Simulation summary

Task: estimate the r2SCAN on HSE06 geometries result for a hafnium–chlorine defect pair (HfZr–ClO) in monoclinic zirconium oxide (charge 0, spin 1/2, on the O site with 3 Zr at a mean 2.09 Å, about C1 symmetry, nucleus: Zr with 7 O at 2.06 to 2.29 Å, 5.58 Å from the atom with the most spin) (remark: hardly checked against measurements for such a metal; the orbital term is left out, and may be large; the isotropic part lacks core polarization; in a test radical the isotropic part was over 25% off the all-electron value).
Answer: Zr-91 spin-dipolar hyperfine constant A_dip (A∥ = A_iso + 2A_dip) 0.34 MHz

Q: What does HSE06 give for a nitrogen–zirconium defect pair (N_i–Zr_Al) in w-aluminium nitride (charge +1, spin 1/2, about C1 symmetry, nucleus: Zr with 6 N at 2.03 to 2.66 Å, part of the defect, 2.06 Å from the atom with the most spin) (remark: the isotropic part lacks core polarization)?
A: The Zr-91 spin-dipolar hyperfine constant A_dip (A∥ = A_iso + 2A_dip) is -2.41 MHz.

Task: estimate the DD-PBE0 on HSE06 geometries result for a zirconium–silicon defect pair (ZrAl–SiAl) in alpha-aluminium oxide in No. 167 (charge -1, spin 1/2, about C1 symmetry, nucleus: Zr with 6 O at 2.10 to 2.23 Å, part of the defect and with the most spin) (remark: hardly checked against measurements for such a metal; this charge is never the stable one; the orbital term is left out, and may be large; the isotropic part lacks core polarization).
Answer: Zr-91 spin-dipolar hyperfine constant A_dip (A∥ = A_iso + 2A_dip) -20.3 MHz

Task: estimate the DD-PBE0 on HSE06 geometries result for a fluorine–carbon defect pair (FO–CO) in hafnium zirconate in No. 7 (polar orthorhombic phase, Hf and Zr in alternate (001) planes, charge 0, spin 1/2, on the O site with 1 Hf and 2 Zr at a mean 2.11 Å and the O site with 2 Hf and 2 Zr at a mean 2.19 Å, about C1 symmetry, nucleus: Zr with 6 O at 2.04 to 2.32 Å and 1 C at 2.22 Å, 2.22 Å from the atom with the most spin) (remark: this charge is never the stable one; the isotropic part lacks core polarization).
Answer: Zr-91 spin-dipolar hyperfine constant A_dip (A∥ = A_iso + 2A_dip) -7.80 MHz

Task: estimate the DD-PBE0 on HSE06 geometries result for Si on Hf's site next to Zr on Hf's site in HfO2 in Pca21 (charge +1, spin 1/2, about C1 symmetry, nucleus: Zr with 7 O at 2.00 to 2.71 Å, part of the defect, 2.71 Å from the atom with the most spin) (remark: the electron may be partly the host's own; the isotropic part lacks core polarization).
Answer: Zr-91 spin-dipolar hyperfine constant A_dip (A∥ = A_iso + 2A_dip) -0.45 MHz